Simulation summary

aqueous [Al(CHO2)(H2O)5]²⁺ (octahedral, singlet, ligand bound by 1 carboxyl O; ligand, in any protonation state: formate) was studied in ωB97M-V/SMD//B3LYP-D4 with no outer waters, where its Al–ligand Wiberg bond order (carboxyl O donor) equals 0.45, its lowest Al–H2O bond order (Wiberg) equals 0.36 and its highest WBI among the Al–H2O bonds equals 0.39.
the [Al(C₇H₅O₂)(H₂O)₅]²⁺ complex in water (octahedral, singlet, ligand bound by 1 carboxyl O; ligand, in any protonation state: benzoate) was studied in ωB97M-V/SMD//B3LYP-D4 with no outer waters, where its Al–ligand Wiberg bond order (carboxyl O donor) equals 0.45, its lowest Al–H2O bond order (Wiberg) equals 0.35 and its highest WBI among the Al–H2O bonds equals 0.39.